Computed values

K2HF [P4/mmm], Ba substituting for K (next to 4 F and 2 H), 1 in 16 | r²SCAN+D3(BJ) | largest atomic spin magnetic moment: 0.130 Bohr magnetons
orthorhombic Au2Ba3OSr [Immm] | MACE-MPA-0 (machine-learned potential) | average volume per atom: 33 Å^3/atom
hexagonal CuPSr [P-6m2], Cu_P^{×}, 24-atom supercell | r2SCAN meta-GGA | mean outward displacement of first-shell atoms from the defect site: 0.138 Å | largest displacement of a host atom: 0.138 Å
trigonal Sn5Te7 [P-3m1], Sb_Sn (site 3 of 3), Sb doping level: 20% | rVV10 | N(E) within ~0.4 eV of E_F: 0.590 states/eV per atom
HfTa2Co4Ge2Si2 [Immm] | DFT (PBEsol) | N(E) within ~0.4 eV of E_F: 0.551 states/eV per atom | ΔE_mix vs. Immm Ta3Co4Ge2Si2 and Immm Hf3Co4Ge2Si2: -23.06 meV per atom
TiNiSnS3, Bi substituting for Sn in a sheet, 1 in 6 | DFT-LDA | N(E) within ~0.4 eV of E_F: 0.416 states/eV per atom
trigonal Ag2Pt7 [P-31m], Pd_Pt (next to 6 Ag and 6 Pt), 1 of 21 replaced | DFT (PBEsol) | lattice parameter a: 4.784 Å | unit-cell edge length c: 6.927 Å | ⟨d⟩ from the doped site to its 12 NNs: 2.777 Å | change in cell volume per atom: -0.131 %
cubic AlFeIrNb [F-43m], Ir_Nb^{×}, 32-atom supercell, referenced to the pure elements | r2SCAN meta-GGA | ΔE_f: 1.4 eV
Hf2N2O [P21/m], (010) surface, 3.4 Å film | HSE06 hybrid DFT | ⟨d_NN⟩: 1.960 Å | distance between the top and bottom atomic planes of the slab: 2.362 Å | minimum nearest-neighbour distance: 1.934 Å
orthorhombic CdHg2SSe2 [Cmc21], (100)-oriented surface, 6.4 Å thin film | HSE06 hybrid DFT | VBM depth below vacuum: 6.4 eV
monoclinic Mg3SeTe2 [Cm] | PET-OMat-S+D3(BJ) (machine-learned potential) | average volume per atom: 30 Å^3/atom
B2 AlRu, Pb_Ru, 1 of 16 replaced | r2SCAN meta-GGA | ΔE_sub: 2.2 eV